First-principles data

Calculations on the Mg_Si–As_Si center in 4H-SiC (4H polytype, charge +1, Cs symmetry, atom: the defect's Mg, with 4 C as neighbours) with r2SCAN yield a single-atom (Einstein) wavenumber (stiffest axis, with all other atoms held) of 375 cm-1, a single-atom (Einstein) wavenumber (middle axis, with all other atoms held) of 352 cm-1 and a single-atom (Einstein) wavenumber (softest axis, with all other atoms held) of 334 cm-1.
Calculations on P on O's site in α-quartz SiO2 (P3221) (charge -1, C1 symmetry, atom: the defect's P, with 2 Si as neighbours) with PBEsol at r2SCAN's lattice yield a single-atom (Einstein) wavenumber (stiffest axis, with all other atoms held) of 476 cm-1.
With r2SCAN, we obtain for an Al_Si center in β-Si3N4 (charge -1, Cs symmetry, atom: the defect's Al, with 4 N as neighbours) a single-atom (Einstein) wavenumber (stiffest axis, with all other atoms held) of 542 cm-1, a single-atom (Einstein) wavenumber (middle axis, with all other atoms held) of 516 cm-1 and a single-atom (Einstein) wavenumber (softest axis, with all other atoms held) of 490 cm-1.
With PBEsol at r2SCAN's lattice, we obtain for the F_i–Sn_Si center in Si-I (charge -1, C3v symmetry, atom: the defect's F, with 1 Si as neighbours) a single-atom (Einstein) wavenumber (stiffest axis, with all other atoms held, 64-site cell, one k-point) of 315 cm-1.
With r2SCAN, we obtain for N on O's site in monoclinic HfO2 (P21/c) (charge -1, at a 4-fold site of O, C1 symmetry, atom: the defect's N, with 4 Hf and 2 O as neighbours) a single-atom (Einstein) wavenumber (stiffest axis, with all other atoms held) of 677 cm-1, a single-atom (Einstein) wavenumber (middle axis, with all other atoms held) of 593 cm-1 and a single-atom (Einstein) wavenumber (softest axis, with all other atoms held) of 553 cm-1.